Computed values

With PET-OMAD-S (machine-learned potential), we obtain for In3Ga2BP6 (P3m1) a Voigt–Reuss–Hill shear modulus of 33.90 GPa, an E_Hill of 88.25 GPa, a single-crystal elastic constant C11 of 114.1 GPa, a single-crystal elastic constant C12 of 52.53 GPa, a single-crystal elastic constant C13 of 44.05 GPa and a single-crystal elastic constant C33 of 163.3 GPa.
With r2SCAN meta-GGA, we obtain for BaAu2GeS2Se2 (No. 18) (on the lattice of SrAu2GeS2Se2) an electron effective mass m* of 0.30 m_e.